Simulation summary

crystal	system	theory	remark	result
bare Mo(110) slab	reaction [C4H9O3P]H* + HfCl4 → [C4H9O3P]HfCl3* + HCl at a full inhibitor layer of butylphosphonic acid (bound by BuPO3H2 → PC4H10O3* + ½ H2; 5.9 per nm²), supercell area of 1.54 nm²	r2SCAN+rVV10	not checked against measurements; from a constrained structure, not a true saddle	transition-state energy (relative to the separated reactants) 4.20 eV; activation barrier (from the adsorbed state) 4.57 eV
magnesium- and tantalum-codoped wurtzite AlN, with 25% and 12.5% of cation sites occupied, respectively	(0001)-oriented film at 0% biaxial strain, single Al30Mg12Ta6N48 special quasirandom structure, monodomain	r2SCAN+rVV10	not checked against measurements	piezoelectric constant e33 2.05 C/m²; piezoelectric constant e31 -0.56 C/m²; piezoelectric constant e15 -0.27 C/m²; piezoelectric constant e31,f of a clamped film -1.55 C/m²
CH2_ads → CH_ads + H_ads step on the Ru/Si-terminated surface of CsCl-type RuSi(110)	-	harmonic transition-state theory on RPBE//rev-vdW-DF2	-	log10 of the forward rate constant in s⁻¹ (200 °C) 10.7; log10 of the forward rate constant in s⁻¹ (300 °C) 11.2; log10 of the forward rate constant in s⁻¹ (400 °C) 11.5; log10 of the backward rate constant in s⁻¹ (300 °C, per site at unit coverages) 11.2
bare Ru(0001)	MoO2Cl2 adsorbed on a full inhibitor layer of ethanol (bound by EtOH → C2H5O* + ½ H2; 5.7 per nm²), less one molecule per cell,, 1.57 nm² cell	optB88-vdW//r2SCAN+rVV10	not checked against measurements; it binds more strongly between the inhibitors; the adsorbed precursor is ionized, so this holds only at about one per cell	molecular adsorption energy (negative if bound) -0.76 eV